C12H8Cl2FeN4 (P2_1/c) | r²SCAN+rVV10 | maximum spin moment within an atomic sphere: 3.47 μ_B | energy of the lowest competing magnetic order relative to the lowest altermagnetic order: -13 meV per magnetic atom
IrSr2Cs2O6 (C2/m) | r²SCAN | electron effective mass along a: 2.6 m0